DFT results

formula; space group; theory; result
ordered MnI₁.₅Cl₀.₅; C2/m; r2SCAN+U+rVV10; "hole eff. mass (b direction) 0.33 m₀; hole band mass in a direction inclined at 11° to [001] 36 m₀"
BaNiAs; P2₁3; DFT-r2SCAN; "average Bader volume per Ba atom 26.5 Å3; average Bader volume per Ni atom 17.3 Å3; average Bader volume per As atom 26.0 Å3"